Task: estimate the HSE06 result for AlGa₂BAs₄ [Cm, No. 8].
Answer: calculated lowest direct bandgap 1.306 eV

Q: What does HSEsol give for the (010) surface plane of Ta₂AlScO₈ [Cmmm, No. 65] (10.1 Å thick film)?
A: The calculated lowest direct bandgap is 3.645 eV.